Task: estimate the r2SCAN+rVV10 result for a Ti atom (bonded to 2 Cl and 10 C) of gaseous dichlorobis(cyclopentadienyl)titanium (TiCp2Cl2) (free molecule).
Answer: r(Ti-Cl) 2.32 angstrom, min. Ti-C bond distance 2.37 angstrom and maximum Ti–C bond length 2.42 angstrom